Calculated properties

Task: estimate the DFT (r2SCAN) result for Ti8Cu3Ag intermetallic (P4/mmm, #123).
Answer: 3d-projected local density of states at the Fermi level per eV per titanium atom 0.46, 3d-projected local density of states at the Fermi level per eV per copper atom 0.064 and 4d-projected local density of states at the Fermi level per eV per silver atom 0.041

Task: estimate the DFT (r2SCAN) result for Fe3Co intermetallic (Immm, #71) (remark: metallic, and in good metals electrons carry most of the heat).
Answer: K/μ 1.90, longitudinal sound velocity v_L 6.33 km s⁻¹, transverse sound velocity 3.52 km s⁻¹, average sound velocity 3.92 km s⁻¹, T_D 517 K and glass limit of κ_lat 1.5 W/mK

Q: What does DFT (r2SCAN) give for the zirconium molybdenum phosphide ZrMoP (Pnma, #62)?
A: The principal component of the electric field gradient at the zirconium site is 1.69 ×10²¹ V/m², the quadrupole asymmetry parameter for zirconium is 0.05, the unsigned quadrupole coupling constant (QCC) of Zr is 7.20 MHz, the highest-frequency Zr NQR line is 2.16 MHz, the principal component of the electric field gradient at the molybdenum site is 4.53 ×10²¹ V/m² and the quadrupole asymmetry parameter for molybdenum is 0.94.

Q: What does DFT (r2SCAN) give for the ruthenium gallium germanide Ru5Ga4Ge (P4/mmm, #123) (remark: metallic, and in good metals electrons carry most of the heat)?
A: The K/μ is 2.50, the longitudinal sound velocity v_L is 5.75 km s⁻¹, the transverse sound velocity is 2.94 km s⁻¹, the average sound velocity is 3.29 km s⁻¹, the T_D is 412 K and the glass limit of κ_lat is 1.1 W/mK.

Q: What does r2SCAN+rVV10 give for BaP (P-62m)?
A: The mean Ba Bader volume is 30.2 Å³ and the mean P Bader volume is 35.9 Å³.

Q: What does DFT (r2SCAN) give for Sc5RhIr4 intermetallic (P4/mmm, #123)?
A: The compression modulus is 175 GPa.

Q: What does DFT (r2SCAN) give for the barium nickel silicide BaNi2Si2 (P4/nmm, #129)?
A: The electronic DOS at the Fermi energy is 0.47 per eV per atom.

Q: What does DFT (r2SCAN) give for 9R polytype of barium iridate (R-3m, #166)?
A: The slope of ln(magnetic moment) vs. ln(volume) is 0.96 and the bulk modulus B is 119 GPa.

Task: estimate the r2SCAN shifted to the HSE06 gap result for Ca(OH)Br (P63mc).
Answer: n_∞ 1.75, electronic dielectric constant 3.08, refractive index at 589 nm 1.78, zero-frequency electronic birefringence Δn(0) 0.017, birefringence at a wavelength of 589 nm 0.016 and Abbe value 41

Q: What does hybrid DFT (HSE06) give for sodium tetracyanoborate (Fd-3m, #227)?
A: The calculated E_g is 8.21 eV.

Q: What does r2SCAN+rVV10 shifted to the HSE06 gap give for KPbBiBr6 (P-31c)?
A: The direct optical absorption onset E_onset at 1 μm⁻¹ is 4.01 eV, the calculated energy difference ΔE (absorption onset minus band gap) is 0.23 eV, the direct optical absorption onset E_onset at 10 μm⁻¹ is 4.37 eV, the linear absorption coefficient (direct transitions, 589 nm) is 0.00 per μm and the limiting efficiency of a 0.5-micrometre-thick solar cell based on the direct absorption spectrum is 0.0 %.

Q: What does r2SCAN+rVV10 give for K2UGeTe4 (P2/m, #10)?
A: The magnetization M is 0.00 μB/atom.

Task: estimate the DFT (r2SCAN) result for Ti13In3 (Amm2).
Answer: mean Ti Bader volume 16.4 Å³ and mean In Bader volume 26.4 Å³

Q: What does DFT (r2SCAN) give for LaZrTiIr2 (I-4m2)?
A: The 11 component of the elastic stiffness tensor in Voigt notation is 182 GPa, the 12 component of the elastic stiffness tensor in Voigt notation is 119 GPa, the 13 component of the elastic stiffness tensor in Voigt notation is 111 GPa, the 33 component of the elastic stiffness tensor in Voigt notation is 182 GPa, the 44 component of the elastic stiffness tensor in Voigt notation is 22.3 GPa and the 66 component of the elastic stiffness tensor in Voigt notation is 46.9 GPa.

Q: What does r2SCAN+U give for the manganese chromium oxide Mn3Cr3O8 (C2/m, #12)?
A: The band gap pressure coefficient is 2.4 meV/GPa, the calculated ∂E_g/∂(ln V) is -0.43 eV, the calculated volume deformation potential of the minimum direct band gap is -0.53 eV, the slope of ln(magnetic moment) vs. ln(volume) is 0.21 and the bulk modulus B is 180 GPa.

Task: estimate the DFT (r2SCAN) result for TiNbRhAu intermetallic (P4mm, #99).
Answer: m(Ti) 0.48 Bohr magnetons

Q: What does DFT (r2SCAN) give for the europium rhodium arsenide EuRh2As2 (I4/mmm, #139)?
A: The largest local spin moment inside an integration sphere is 6.87 Bohr magnetons.

Task: estimate the DFT (r2SCAN) result for La2MgGeO6 (R-3, #148).
Answer: principal component of the electric field gradient at the oxygen site 4.77 ×10²¹ V/m², quadrupole asymmetry parameter for oxygen 0.30, unsigned quadrupole coupling constant (QCC) of O 2.95 MHz and highest-frequency O NQR line 0.870 MHz

In experiments on Bi2Te3 (tetradymite, R-3m), the electron mass is 0.58 m_e (density-of-states).
Task: estimate the r2SCAN+rVV10 result for bismuth(III) telluride (P-3m1, #164).
Answer: CBM effective mass 0.17 m_e

Q: What does DFT (r2SCAN) give for Sn3(AsO4)F3 (R3, #146)?
A: The principal component of the electric field gradient at the tin site is -25.1 ×10²¹ V/m², the quadrupole asymmetry parameter for tin is 0.36, the principal component of the electric field gradient at the arsenic site is 0.63 ×10²¹ V/m², the quadrupole asymmetry parameter for arsenic is 0.00, the unsigned quadrupole coupling constant (QCC) of As is 4.75 MHz and the highest-frequency As NQR line is 2.38 MHz.

Task: estimate the r2SCAN+rVV10 shifted to the HSE06 gap result for the cesium erbium zinc telluride CsErZnTe3 (Cmcm, #63) (remark: 4f levels left out).
Answer: calculated energy difference ΔE (absorption onset minus band gap) 0.24 eV, direct optical absorption onset E_onset at 10 μm⁻¹ 2.92 eV, linear absorption coefficient (direct transitions, 589 nm) 0.0053 per μm and limiting efficiency of a 0.5-micrometre-thick solar cell based on the direct absorption spectrum 14.3 %

Task: estimate the DFT (r2SCAN) result for MoNi (Cmcm).
Answer: reflection dip wavelength λ_dip 750 nm and R at the reflectance dip 62 %

Task: estimate the DFT (r2SCAN) result for NaCl-type terbium monosulfide.
Answer: average Bader charge of Tb 1.64 e and average Bader charge of S -1.64 e

Q: What does DFT (r2SCAN) give for kesterite Ag2ZnGeS4?
A: The 11 component of the elastic stiffness tensor in Voigt notation is 86.1 GPa, the 12 component of the elastic stiffness tensor in Voigt notation is 58.9 GPa, the 13 component of the elastic stiffness tensor in Voigt notation is 57.1 GPa, the 33 component of the elastic stiffness tensor in Voigt notation is 75.3 GPa, the 44 component of the elastic stiffness tensor in Voigt notation is 21.8 GPa and the 66 component of the elastic stiffness tensor in Voigt notation is 30.4 GPa.

Q: What does DFT (r2SCAN) give for the cerium rhenium nitride Ce3ReN6 (Cmc21, #36)?
A: The minimum rhenium–nitrogen bond distance d_min is 1.81 Å and the minimum cerium–nitrogen bond distance d_min is 2.25 Å.

Task: estimate the r2SCAN+rVV10 result for the indium gallium chloride InGa2Cl7 (Pna21, #33).
Answer: m_h* along a 1.3 m_e, m*_h,∥c 2.9 m_e and b-axis hole effective mass 3.0 m_e

Q: What does r2SCAN+rVV10 give for Ba2Ca2Sb2O (I4/mmm)?
A: The m*_DOS (electrons) is 0.27 m_e, the N_c at 300 K is 3.6e+18 cm^-3, the energy separation to the next conduction band is 0.91 eV, the hole effective mass is 0.27 m_e, the hole density-of-states effective mass is 0.77 m_e and the effective density of states in the valence band at 300 K is 1.7e+19 cm^-3.

Task: estimate the DFT (r2SCAN) result for Zr3Fe8Ir (R3m) (remark: metallic, and in good metals electrons carry most of the heat).
Answer: K/μ 1.84, longitudinal sound velocity v_L 5.56 km s⁻¹, transverse sound velocity 3.12 km s⁻¹, average sound velocity 3.47 km s⁻¹, T_D 426 K and glass limit of κ_lat 1.1 W/mK

Task: estimate the DFT (r2SCAN) result for Ti2IrIn intermetallic (P4/mmm, #123).
Answer: per-atom electron population of the occupied Ti(3d) states 2.9, occupied Ti 3d band centre relative to E_F -1.92 eV, per-atom electron population of the occupied Ir(5d) states 7.9, occupied Ir 5d band centre relative to E_F -3.50 eV, per-atom electron population of the occupied In(5s) states 1.1 and occupied In 5s band centre relative to E_F -6.26 eV

Task: estimate the DFT (r2SCAN) result for the gallium germanide Ga3Ge (I4/mmm, #139).
Answer: E_f 0.24 eV/atom

Task: estimate the r2SCAN+rVV10 result for the rubidium cadmium tin chloride RbCdSnCl5 (C2/c, #15).
Answer: principal component of the electric field gradient at the rubidium site 4.08 ×10²¹ V/m², quadrupole asymmetry parameter for rubidium 0.10, unsigned quadrupole coupling constant (QCC) of Rb 13.2 MHz, highest-frequency Rb NQR line 6.60 MHz, principal component of the electric field gradient at the cadmium site -4.29 ×10²¹ V/m² and quadrupole asymmetry parameter for cadmium 0.94

Task: estimate the DFT (r2SCAN) result for the tantalum niobium carbide TaNb2C3 (C2/m, #12).
Answer: real part of the dielectric function at 633 nm -4.7 and imaginary part of the relative permittivity at 633 nm 9.6